Computed values

formula, system, method, remark, result
Si27C18O45H54 model of porous organosilicate glass (SiCOH) with two methyls for every three silicon atoms, "reaction Si-O + NH3 → Si-NH2 + H-O of one molecule with one Si-O bond, at one 1.62 Å bond picked as typical, with the attacked Si bonded to 3 O and 1 C, and the leaving O to 2 Si at an angle of 141° to the bond, in the product", r²SCAN+rVV10, the glass is a bond-switching model, distance from the attacked Si to the leaving O 3.33 Å; distance from the attacked Si to the molecule's N 1.72 Å; distance from the molecule's N to the transferred H 1.78 Å; distance from the leaving O to the transferred H 0.99 Å
glassy phosphosilicate network of composition Si32P4O74 with 0.125 P atoms per Si, "reaction Si-O + HF → Si-F + H-O of one molecule with one Si-O bond, at one 1.6 Å bond picked as typical, with the attacked Si bonded to 4 O, and the leaving O to 2 Si at an angle of 156° to the bond, with the molecule beside it, before it reacts", r²SCAN+rVV10, the glass is a bond-switching model, distance from the attacked Si to the leaving O 1.60 Å; distance from the attacked Si to the molecule's F 3.32 Å; distance from the molecule's F to the transferred H 0.95 Å; distance from the leaving O to the transferred H 3.58 Å
vitreous Al2SiO5, "reaction Si-O + H2O → Si-OH + H-O of one molecule with one Si-O bond, at one 1.6 Å bond picked as typical, with the attacked Si bonded to 4 O, and the leaving O to 2 Si at an angle of 137° to the bond, in the product", r²SCAN+rVV10, a learned potential made the glass; other bonds change too; the attacked bond doesn't fully break, distance from the attacked Si to the leaving O 1.74 Å; distance from the attacked Si to the molecule's O 1.84 Å; distance from the molecule's O to the transferred H 3.28 Å; distance from the leaving O to the transferred H 0.98 Å
vitreous La2Si2O7, "reaction Si-O + H2O → Si-OH + H-O of one molecule with one Si-O bond, at one 1.61 Å bond picked for a low transition state, with the attacked Si bonded to 4 O, and the leaving O to 1 Si and 2 La at angles of 115° and 144° to the bond, in the product", r²SCAN+rVV10, a learned potential made the glass; other bonds change too; the attacked bond doesn't fully break, distance from the attacked Si to the leaving O 1.77 Å; distance from the attacked Si to the molecule's O 1.83 Å; distance from the molecule's O to the transferred H 2.19 Å; distance from the leaving O to the transferred H 0.98 Å
vitreous Si2N2O, "reaction Si-O + H2O → Si-OH + H-O of one molecule with one Si-O bond, at one 1.63 Å bond picked for a low transition state, with the attacked Si bonded to 3 O and 1 N, and the leaving O to 2 Si at an angle of 120° to the bond, with the molecule beside it, before it reacts", r²SCAN+rVV10, a learned potential made the glass, distance from the attacked Si to the leaving O 1.67 Å; distance from the attacked Si to the molecule's O 1.91 Å; distance from the molecule's O to the transferred H 0.98 Å; distance from the leaving O to the transferred H 2.45 Å
densified amorphous SiO2, "reaction Si-O + HF → Si-F + H-O of one molecule with one Si-O bond, at one 1.65 Å bond picked for a low transition state, with the attacked Si bonded to 4 O, and the leaving O to 2 Si at an angle of 123° to the bond, with the molecule beside it, before it reacts", r²SCAN+rVV10, the glass is a bond-switching model, distance from the attacked Si to the leaving O 1.65 Å; distance from the attacked Si to the molecule's F 3.26 Å; distance from the molecule's F to the transferred H 0.96 Å; distance from the leaving O to the transferred H 2.91 Å
OSG network (SiCOH) of composition Si32C16O48H32 whose bridging units are 25% CH2, "reaction Si-O + HBr → Si-Br + H-O of one molecule with one Si-O bond, at one 1.63 Å bond picked for a low transition state, with the attacked Si bonded to 3 O and 1 C, and the leaving O to 2 Si at an angle of 130° to the bond, in the product", r²SCAN+rVV10, the glass is a bond-switching model; the attacked bond doesn't fully break, distance from the attacked Si to the leaving O 1.98 Å; distance from the attacked Si to the molecule's Br 2.38 Å; distance from the molecule's Br to the transferred H 2.82 Å; distance from the leaving O to the transferred H 1.00 Å
amorphous HfSiO4, "reaction Si-O + H2O → Si-OH + H-O of one molecule with one Si-O bond, at one 1.68 Å bond picked for a low product, with the attacked Si bonded to 4 O, and the leaving O to 2 Si at an angle of 130° to the bond, in the product", r²SCAN+rVV10, a learned potential made the glass; other bonds change too, distance from the attacked Si to the leaving O 3.72 Å; distance from the attacked Si to the molecule's O 1.73 Å; distance from the molecule's O to the transferred H 2.30 Å; distance from the leaving O to the transferred H 0.96 Å
organosilicate glass (SiCOH) with one methyl group to three Si (modelled as Si30C10O55H30), "reaction Si-O + H2 → Si-H + H-O of one molecule with one Si-O bond, at one 1.63 Å bond picked for a low transition state, with the attacked Si bonded to 4 O, and the leaving O to 2 Si at an angle of 126° to the bond, in the product", r²SCAN+rVV10, the glass is a bond-switching model, distance from the attacked Si to the leaving O 2.60 Å; distance from the attacked Si to the molecule's attacking H 1.46 Å; distance from the molecule's attacking H to the transferred H 2.19 Å; distance from the leaving O to the transferred H 0.97 Å
vitreous Na2Si2O5, "reaction Si-O + H2O → Si-OH + H-O of one molecule with one Si-O bond, at one 1.58 Å bond picked as typical, with the attacked Si bonded to 4 O, and the leaving O to 1 Si and 3 Na at angles of 92°, 108° and 132° to the bond, with the molecule beside it, before it reacts", r²SCAN+rVV10, a learned potential made the glass; other bonds change too, distance from the attacked Si to the leaving O 1.58 Å; distance from the attacked Si to the molecule's O 3.41 Å; distance from the molecule's O to the transferred H 0.97 Å; distance from the leaving O to the transferred H 2.78 Å
amorphous silicon oxycarbide with 9% C and no H (modelled as Si42C10O64), "reaction Si-O + H2 → Si-H + H-O of one molecule with one Si-O bond, at one 1.7 Å bond picked for a low transition state, with the attacked Si bonded to 3 O and 1 C, and the leaving O to 2 Si at an angle of 125° to the bond, in the product", r²SCAN+rVV10, the glass is a bond-switching model, distance from the attacked Si to the leaving O 3.07 Å; distance from the attacked Si to the molecule's attacking H 1.47 Å; distance from the molecule's attacking H to the transferred H 2.46 Å; distance from the leaving O to the transferred H 0.97 Å
vitreous Y2Si2O7, "reaction Si-O + H2O → Si-OH + H-O of one molecule with one Si-O bond, at one 1.57 Å bond picked for a low transition state, with the attacked Si bonded to 4 O, and the leaving O to 1 Si and 1 Y at an angle of 139° to the bond, at the transition state", r²SCAN+rVV10, a learned potential made the glass; other bonds change too; the highest of 2 saddles; the attacked bond doesn't fully break; a higher saddle may lie on the way, distance from the attacked Si to the leaving O 1.65 Å; distance from the attacked Si to the molecule's O 2.26 Å; distance from the molecule's O to the transferred H 1.86 Å; distance from the leaving O to the transferred H 0.99 Å
vitreous Si4O5N2, "reaction Si-O + HF → Si-F + H-O of one molecule with one Si-O bond, at one 1.61 Å bond picked as typical, with the attacked Si bonded to 2 O and 2 N, and the leaving O to 2 Si at an angle of 167° to the bond, in the product", r²SCAN+rVV10, a learned potential made the glass, distance from the attacked Si to the leaving O 2.61 Å; distance from the attacked Si to the molecule's F 1.60 Å; distance from the molecule's F to the transferred H 3.82 Å; distance from the leaving O to the transferred H 0.97 Å
vitreous Hf2Si2O5N2, "reaction Si-O + HF → Si-F + H-O of one molecule with one Si-O bond, at one 1.59 Å bond picked as typical, with the attacked Si bonded to 2 O and 2 N, and the leaving O to 1 Si and 1 Hf at an angle of 171° to the bond, in the product", r²SCAN+rVV10, a learned potential made the glass; other bonds change too; the attacked bond doesn't fully break, distance from the attacked Si to the leaving O 1.75 Å; distance from the attacked Si to the molecule's F 1.74 Å; distance from the molecule's F to the transferred H 3.18 Å; distance from the leaving O to the transferred H 0.98 Å
BPSG with an atomic ratio B:P:Si = 3:2:14 (modeled as Si28B6P4O75), "reaction Si-O + HF → Si-F + H-O of one molecule with one Si-O bond, at one 1.63 Å bond picked for a low transition state, with the attacked Si bonded to 4 O, and the leaving O to 2 Si at an angle of 126° to the bond, in the product", r²SCAN+rVV10, the glass is a bond-switching model, distance from the attacked Si to the leaving O 3.42 Å; distance from the attacked Si to the molecule's F 1.59 Å; distance from the molecule's F to the transferred H 2.20 Å; distance from the leaving O to the transferred H 0.97 Å
"a-SiOₓ (x = 1.75, Si40O70 model)", "reaction Si-O + HF → Si-F + H-O of one molecule with one Si-O bond, at one 1.63 Å bond picked for a low transition state, with the attacked Si bonded to 4 O, and the leaving O to 2 Si at an angle of 119° to the bond, with the molecule beside it, before it reacts", r²SCAN+rVV10, the glass is a bond-switching model, distance from the attacked Si to the leaving O 1.65 Å; distance from the attacked Si to the molecule's F 3.46 Å; distance from the molecule's F to the transferred H 0.96 Å; distance from the leaving O to the transferred H 1.55 Å